VRuRhPt in Pmmm was studied in LDA, where its density of states within about 0.2 eV of the Fermi level equals 0.582 states/eV per atom and its mean Fermi velocity equals 4.776 10⁵ m/s.
CsRbAu2O4 in Amm2 was studied in r²SCAN+D3(BJ)-ATM, where its formation energy equals -0.9 eV/atom.
Cd2Hg2Se2STe in Pm was studied in PBEsol+D3(BJ), where its formation energy equals -0.3 eV/atom.
Within r2SCAN, Al7P2Bi3Sb2 in R3m (remark: without LO-TO splitting) is found to have a highest zone-center phonon frequency of 426 cm-1.
HfPd3Zn2 in P4/mmm, no. 123 was studied in PBEsol, where its volume equals 15 Å³/atom.
Ga2SbSe in P4/mmm, no. 123 was studied in MACE-MPA-0 (machine-learned potential), where its elastic constant C44 equals 21.77 GPa, its Poisson's ratio (Hill average) equals 0.252, its longitudinal speed of sound in a polycrystal equals 3.556 km/s, its transverse speed of sound in a polycrystal equals 2.046 km/s and its elastic Debye temperature equals 239.8 K.
D022 NbPd3 in I4/mmm, no. 139 (shear strain of +5.4% between the [110] and [001] directions) was studied in WC (remark: without LO-TO splitting), where its highest zone-center phonon frequency equals 217 cm-1.
VPd3Cu2 in P4/mmm, no. 123 was studied in PBEsol, where its phonon-limited resistivity at 300 K equals 18 μΩ cm.
V3Cr in Immm, no. 71 was studied in HSE06, where its formation energy equals 0.2 eV/atom.
Within HSE06, InGa3PAs3 in R3m is found to have a calculated smallest direct gap of 0.882 eV.
Tl2SCl4IBr in I4mm, no. 107 was studied in HSE06, where its calculated band gap equals 2.2 eV.
Fe2BiNbO6 in R3, no. 146 was studied in vdW-DF-C09, where its largest spin moment on one atom equals 3.615 μB.
Within PBEsol, ZrNbCSn in P-3m1 is found to have a phonon-limited resistivity at 300 K of 21 μΩ cm.
Within HSE06, Y6P3TeS2 in C2/m, no. 12 (shear strain of +3.38% between the [100] and [010] directions) is found to have a calculated band gap of 0.0 eV.
Within MN12-SX, Hf3SSe2Te3 in P3m1 is found to have a density of states within about 0.2 eV of the Fermi level of 0.115 states/eV per atom.
Within PBEsol, Sm2ZnGa in P4/mmm, no. 123 (remark: without LO-TO splitting) is found to have a highest zone-center phonon frequency of 134 cm-1.